formula & symmetry & case & functional & result \\
\hline
trigonal Ag2MgTe2 & P-3m1 & (0001) surface & r2SCAN+rVV10 & E_surf 0.49 J m-2 \\
orthorhombic NbTe3 & Cmcm & - & vdW-DF3-opt2 & magnetic moment per atom 0.00 Bohr magnetons per atom \\
monoclinic Cu2HgSiTeS3 & Cm & - & phonons at Γ and the response to a field (r2SCAN) & DC dielectric constant specified in the AMSET settings 15.6; ħω_po 15 meV \\
Ti4SiC3 MAX phase & - & (10-10) surface & r²SCAN & E_vac − E_F 4.00 eV \\